- a-SiO2 (4.1 OH/nm²), tetrakis(tert-butoxo)hafnium adsorbed on a full inhibitor layer of acetic acid (bound by AcOH + OH* → C2H3O2* + H2O; 3.4 per nm²), 1.45 nm² cell, gas at 10 Pa: transition-state theory on optB88-vdW//r2SCAN+rVV10 (remark: not checked against measurements; one patch of a glass that a learned potential made; the slab has a lower form; with estimated vibrations) log10 of the equilibrium fractional coverage by the intact molecule, ignoring reactions (250 °C) -4.0